Simulation summary

When a sheet of AlTe in C2/m (2 layers) is calculated with HSE06@PBE, the electron affinity (EA) is 2.97 eV. When the (112̄0) surface of Ag1 Hf1 Zn1 in P6̄m2 (4.5 Å thick film) is calculated with HSE06, the WF is 4.32 eV.